Simulation summary

When the (110) surface of Fe3PtPd2 (Pmmm) (8.7 Å film) is calculated with r²SCAN (remark: doubtful: it includes the strain energy of another functional's geometry), the specific surface energy is 1.82 J/m².
When the (010) surface of Ge4Ni2Zr3 (#12) (4.0 Å film) is calculated with r²SCAN, the DOS near EF (about ±0.2 eV) is 0.247 states/eV per atom.